## Si0.5Ge0.5(100)-(2×1) with its dimer atoms each bearing one Cl, etch step (*Si)2(*SiCl)GeCl + Cl(g) → (*Si)(*SiCl)GeCl2 + *Si• (Cl• breaking the Ge-Si back bond, from the Ge side), bonded neighbors of one Ge in the initial state: Cl (2.16 Å), Si (2.40 Å), Si (2.41 Å), Si (2.46 Å), lateral cell area 1.22 nm²
r2SCAN+rVV10 results
remark: one random arrangement of the alloy; without the halogen atom's spin-orbit coupling
zero-point correction to the adsorption energy before reaction: 0.01 eV